With PBEsol on HSE06 geometries, we obtain for the H_i-Zr_Al associate in AlN (charge +1, spin 1/2, about Cs symmetry, nucleus: N with 3 Al at 1.90 to 1.92 Å and 1 Zr at 2.09 Å, 2.19 Å from the atom with the most spin) (remark: this charge is never the stable one) an isotropic ¹⁴N hfcc of 5.22 MHz, an axial part b of the ¹⁴N hyperfine interaction (A∥ = a_iso + 2b) of 2.84 MHz, a ¹⁴N nuclear quadrupole coupling constant of -0.76 MHz and an integrated spin magnetization in the atom's Voronoi volume of 0.052 electrons.
Calculations on the Sn_Ga-Cd_Ga associate in GaN (charge +1, spin 1/2, about Cs symmetry, nucleus: N with 3 Ga at 1.90 to 1.92 Å and 1 Cd at 2.13 Å, 3.57 Å from the atom with the most spin, mean of 2 alike) with r2SCAN on HSE06 geometries (remark: in a test radical the isotropic part was over 25% off the all-electron value) yield an isotropic ¹⁴N hfcc of 3.24 MHz and an axial part b of the ¹⁴N hyperfine interaction (A∥ = a_iso + 2b) of 3.13 MHz.